At the r2SCAN meta-GGA level, Sc2TlC in P63/mmc shows a cohesive energy of 5.01 eV/atom and a states at Fermi level of 0.602 per eV per atom.
According to HSE06 hybrid DFT, Rb₂PdTe in Cmcm has a volume of 36 Å³ per atom.